Simulation summary

| crystal | system | method | smallest bonded O–Hf distance [Å] | length of the longest oxygen–hafnium bond [Å] | surface–adsorbate O–Si bond length [Å] |
|---|---|---|---|---|---|
| hydroxylated monoclinic HfO2(-111), with 2.3 terminal OH and 2.3 bridging OH per nm² | surface O atom (bonded to 3 Hf, and to Si of the adsorbate; 0.9 Å below the adsorbate-free surface's top heavy atom) beside intact adsorbed SiH2(NEt2)2, coverage 0.57 per nm² | r2SCAN+rVV10 | 2.31 | 2.40 | 1.72 |